First-principles data

[r2SCAN, harmonic] MgZr₈Al₂Pb₃SnN₄ (space group Pm): lowest optical phonon at Γ (negative if imaginary) by r2SCAN = 31 cm⁻¹, highest phonon at Γ without the LO shift by r2SCAN = 503 cm⁻¹, lowest phonon among the waves that double the cell (negative if imaginary) by r2SCAN = 14 cm⁻¹, most imaginary phonon (negative, or 0 if there is none) by r2SCAN = 0 cm⁻¹, top of the phonon spectrum by r2SCAN = 503 cm⁻¹, mean phonon frequency by r2SCAN = 223 cm⁻¹
[r2SCAN+U+rVV10] Fe₂Cr₄O₁₅ (space group C2): net magnetic moment = 0.00 μB/atom